Simulation summary

Q: What does r²SCAN give for GaIrSc2 in #123?
A: The electrons per atom (filled shells, Ga 4p) is 2.5 and the band centre from the Fermi level (filled shells, Ga 4p) is -2.68 eV.

Task: estimate the r²SCAN result for NiVSi in #11.
Answer: electrons per atom (filled shells, V 3d) 4.0, band centre from the Fermi level (filled shells, V 3d) -1.99 eV, electrons per atom (filled shells, Ni 3d) 8.8, band centre from the Fermi level (filled shells, Ni 3d) -2.78 eV, electrons per atom (filled shells, Si 3p) 3.2 and band centre from the Fermi level (filled shells, Si 3p) -4.13 eV

Task: estimate the r²SCAN result for Nd2WO6 in C2/c.
Answer: electrons per atom (filled shells, Nd 5d) 1.2, band centre from the valence band top (filled shells, Nd 5d) -2.80 eV, electrons per atom (filled shells, W 5d) 3.1, band centre from the valence band top (filled shells, W 5d) -4.80 eV, electrons per atom (filled shells, O 2p) 4.8 and band centre from the valence band top (filled shells, O 2p) -2.58 eV

Q: What does r²SCAN give for KCa2ReN4 in Pmn21?
A: The electrons per atom (filled shells, K 3p) is 6.0, the band centre from the valence band top (filled shells, K 3p) is -12.97 eV, the electrons per atom (filled shells, Re 5d) is 4.2, the band centre from the valence band top (filled shells, Re 5d) is -3.75 eV, the electrons per atom (filled shells, N 2p) is 4.4 and the band centre from the valence band top (filled shells, N 2p) is -1.73 eV.

Q: What does r²SCAN give for Mn3Co2RuAs3 in Amm2?
A: The electrons per atom (filled shells, Mn 3d) is 5.6, the band centre from the Fermi level (filled shells, Mn 3d) is -3.28 eV, the electrons per atom (filled shells, Co 3d) is 8.0, the band centre from the Fermi level (filled shells, Co 3d) is -2.02 eV, the electrons per atom (filled shells, Ru 4d) is 7.5 and the band centre from the Fermi level (filled shells, Ru 4d) is -2.78 eV.

Task: estimate the r²SCAN result for Cs2ThB2O6 in #166.
Answer: electrons per atom (filled shells, B 2p) 1.0, band centre from the valence band top (filled shells, B 2p) -4.01 eV, electrons per atom (filled shells, O 2p) 4.9 and band centre from the valence band top (filled shells, O 2p) -2.43 eV

Task: estimate the r²SCAN result for V2ZnBa2O8 in #14.
Answer: electrons per atom (filled shells, O 2p) 5.0 and band centre from the valence band top (filled shells, O 2p) -1.68 eV

Q: What does r²SCAN give for Sn3GaCu4La2 in #115?
A: The electrons per atom (filled shells, La 5d) is 2.3, the band centre from the Fermi level (filled shells, La 5d) is -2.25 eV, the electrons per atom (filled shells, La 4f) is 0.2, the band centre from the Fermi level (filled shells, La 4f) is -1.64 eV, the electrons per atom (filled shells, Cu 3d) is 9.7 and the band centre from the Fermi level (filled shells, Cu 3d) is -3.28 eV.

Q: What does r²SCAN give for Sc3Ir4Ga in R-3m?
A: The electrons per atom (filled shells, Ga 4p) is 2.4 and the band centre from the Fermi level (filled shells, Ga 4p) is -4.17 eV.

Q: What does r²SCAN give for K3LiZn2H8 in P-3m1?
A: The electrons per atom (filled shells, K 3p) is 6.0, the band centre from the valence band top (filled shells, K 3p) is -12.59 eV, the electrons per atom (filled shells, Zn 3d) is 10, the band centre from the valence band top (filled shells, Zn 3d) is -5.12 eV, the electrons per atom (filled shells, H 1s) is 1.6 and the band centre from the valence band top (filled shells, H 1s) is -1.58 eV.

Task: estimate the r²SCAN result for Sr2AuSi2 in C2/m.
Answer: electrons per atom (filled shells, Au 5d) 9.7, band centre from the Fermi level (filled shells, Au 5d) -5.01 eV, electrons per atom (filled shells, Si 3p) 3.6 and band centre from the Fermi level (filled shells, Si 3p) -2.22 eV

Q: What does r²SCAN give for AlZnAgY in #216?
A: The electrons per atom (filled shells, Y 4d) is 2.7, the band centre from the Fermi level (filled shells, Y 4d) is -2.77 eV, the electrons per atom (filled shells, Ag 4d) is 9.7, the band centre from the Fermi level (filled shells, Ag 4d) is -5.79 eV, the electrons per atom (filled shells, Zn 3d) is 9.9 and the band centre from the Fermi level (filled shells, Zn 3d) is -7.89 eV.

Q: What does r²SCAN give for Mn6RuRh in P4/mmm?
A: The electrons per atom (filled shells, Mn 3d) is 5.5, the band centre from the Fermi level (filled shells, Mn 3d) is -3.32 eV, the electrons per atom (filled shells, Ru 4d) is 7.7, the band centre from the Fermi level (filled shells, Ru 4d) is -2.38 eV, the electrons per atom (filled shells, Rh 4d) is 8.5 and the band centre from the Fermi level (filled shells, Rh 4d) is -2.86 eV.

Q: What does r2SCAN+rVV10 give for Ba3As2O in #55?
A: The electrons per atom (filled shells, O 2p) is 5.3 and the band centre from the valence band top (filled shells, O 2p) is -2.76 eV.

Task: estimate the r²SCAN result for PaBiSrO2 in #107.
Answer: electrons per atom (filled shells, Pa 5f) 1.6, band centre from the valence band top (filled shells, Pa 5f) -2.90 eV, electrons per atom (filled shells, O 2p) 4.7 and band centre from the valence band top (filled shells, O 2p) -5.46 eV

Task: estimate the r²SCAN result for ZnRhHfMg in #216.
Answer: electrons per atom (filled shells, Hf 5d) 3.5, band centre from the Fermi level (filled shells, Hf 5d) -2.29 eV, electrons per atom (filled shells, Rh 4d) 8.5, band centre from the Fermi level (filled shells, Rh 4d) -2.65 eV, electrons per atom (filled shells, Zn 3d) 9.9 and band centre from the Fermi level (filled shells, Zn 3d) -7.54 eV

Task: estimate the r²SCAN result for In2MgBiO6 in #146.
Answer: electrons per atom (filled shells, Bi 6s) 1.5, band centre from the valence band top (filled shells, Bi 6s) -8.96 eV, electrons per atom (filled shells, Bi 6p) 1.2, band centre from the valence band top (filled shells, Bi 6p) -4.62 eV, electrons per atom (filled shells, In 5s) 0.6 and band centre from the valence band top (filled shells, In 5s) -5.82 eV

Task: estimate the r²SCAN result for Ti4C2SbSe in #187.
Answer: electrons per atom (filled shells, Ti 3d) 2.9, band centre from the Fermi level (filled shells, Ti 3d) -2.79 eV, electrons per atom (filled shells, C 2p) 3.4, band centre from the Fermi level (filled shells, C 2p) -3.61 eV, electrons per atom (filled shells, Sb 5s) 1.6 and band centre from the Fermi level (filled shells, Sb 5s) -10.09 eV

Task: estimate the r²SCAN result for AlAu3 in #59.
Answer: electrons per atom (filled shells, Au 5d) 9.7, band centre from the Fermi level (filled shells, Au 5d) -5.00 eV, electrons per atom (filled shells, Al 3p) 2.5 and band centre from the Fermi level (filled shells, Al 3p) -4.46 eV

Q: What does r²SCAN give for SnCoGe in #216?
A: The electrons per atom (filled shells, Ge 4s) is 1.5, the band centre from the Fermi level (filled shells, Ge 4s) is -8.68 eV, the electrons per atom (filled shells, Ge 4p) is 2.8 and the band centre from the Fermi level (filled shells, Ge 4p) is -3.80 eV.

Q: What does r²SCAN give for AlGaIrNi in #99?
A: The electrons per atom (filled shells, Ga 4p) is 2.3, the band centre from the Fermi level (filled shells, Ga 4p) is -5.11 eV, the electrons per atom (filled shells, Al 3p) is 2.2 and the band centre from the Fermi level (filled shells, Al 3p) is -5.09 eV.

Q: What does r²SCAN give for NaPb2GaO6 in R3?
A: The electrons per atom (filled shells, Ga 4p) is 0.7, the band centre from the valence band top (filled shells, Ga 4p) is -2.87 eV, the electrons per atom (filled shells, O 2p) is 4.9 and the band centre from the valence band top (filled shells, O 2p) is -1.65 eV.

Q: What does r²SCAN give for GaCo5La12 in #12?
A: The electrons per atom (filled shells, La 5d) is 2.3, the band centre from the Fermi level (filled shells, La 5d) is -1.50 eV, the electrons per atom (filled shells, La 4f) is 0.2, the band centre from the Fermi level (filled shells, La 4f) is -1.25 eV, the electrons per atom (filled shells, Co 3d) is 7.9 and the band centre from the Fermi level (filled shells, Co 3d) is -1.71 eV.

Q: What does r²SCAN give for BaPt2GeBi in P21/m?
A: The electrons per atom (filled shells, Ba 5p) is 6.0, the band centre from the Fermi level (filled shells, Ba 5p) is -13.47 eV, the electrons per atom (filled shells, Pt 5d) is 9.1, the band centre from the Fermi level (filled shells, Pt 5d) is -3.21 eV, the electrons per atom (filled shells, Ge 4s) is 1.6 and the band centre from the Fermi level (filled shells, Ge 4s) is -9.03 eV.

Task: estimate the r²SCAN result for Rh4BeSi2 in P4/mmm.
Answer: electrons per atom (filled shells, Rh 4d) 8.4, band centre from the Fermi level (filled shells, Rh 4d) -2.96 eV, electrons per atom (filled shells, Si 3p) 2.5 and band centre from the Fermi level (filled shells, Si 3p) -4.57 eV

Q: What does r2SCAN+rVV10 give for SiBr4 in P21/c?
A: The electrons per atom (filled shells, Si 3p) is 2.1, the electrons per atom (filled shells, Br 4p) is 5.3 and the band centre from the valence band top (filled shells, Br 4p) is -1.51 eV.

Q: What does r²SCAN give for CuMg11La in #12?
A: The electrons per atom (filled shells, La 5d) is 3.2, the band centre from the Fermi level (filled shells, La 5d) is -1.22 eV, the electrons per atom (filled shells, La 4f) is 0.1, the band centre from the Fermi level (filled shells, La 4f) is -0.91 eV, the electrons per atom (filled shells, Cu 3d) is 9.9 and the band centre from the Fermi level (filled shells, Cu 3d) is -2.93 eV.

Q: What does r²SCAN give for Al2GaRh5 in #55?
A: The electrons per atom (filled shells, Rh 4d) is 8.3, the band centre from the Fermi level (filled shells, Rh 4d) is -2.65 eV, the electrons per atom (filled shells, Ga 4s) is 1.0, the band centre from the Fermi level (filled shells, Ga 4s) is -7.46 eV, the electrons per atom (filled shells, Ga 4p) is 2.1 and the band centre from the Fermi level (filled shells, Ga 4p) is -3.92 eV.

Q: What does r²SCAN give for Ir3Pt in R-3m?
A: The electrons per atom (filled shells, Ir 5d) is 7.8, the band centre from the Fermi level (filled shells, Ir 5d) is -3.92 eV, the electrons per atom (filled shells, Pt 5d) is 8.9 and the band centre from the Fermi level (filled shells, Pt 5d) is -3.98 eV.

Q: What does r2SCAN+rVV10 give for K5H3Br2 in #12?
A: The electrons per atom (filled shells, K 3p) is 6.0, the band centre from the valence band top (filled shells, K 3p) is -13.04 eV, the electrons per atom (filled shells, H 1s) is 1.6, the band centre from the valence band top (filled shells, H 1s) is -0.33 eV, the electrons per atom (filled shells, Br 4p) is 5.8 and the band centre from the valence band top (filled shells, Br 4p) is -2.40 eV.

Task: estimate the r²SCAN result for Sr2Ga5Ge3 in P-4m2.
Answer: electrons per atom (filled shells, Ge 4p) 2.9 and band centre from the Fermi level (filled shells, Ge 4p) -3.85 eV

Task: estimate the r2SCAN+rVV10 result for GaInLa2Se5 in #36.
Answer: electrons per atom (filled shells, Ga 4s) 1.0, band centre from the valence band top (filled shells, Ga 4s) -7.84 eV, electrons per atom (filled shells, Ga 4p) 1.7, electrons per atom (filled shells, Se 4p) 4.5 and band centre from the valence band top (filled shells, Se 4p) -2.78 eV